compound & system & theory & remark & nuclear quadrupole coupling constant C_Q of ¹⁷O [MHz] \\
\hline
low-density amorphous structure of InGaZnO4 at 4.75 grams per cubic centimetre & O atom (bonded to 3 In and 1 Zn at 1.95 to 2.25 Å), no defects, quench #3 & LAK on r2SCAN geometries & such values missed their lab check; a learned potential made the glass & 2.65 \\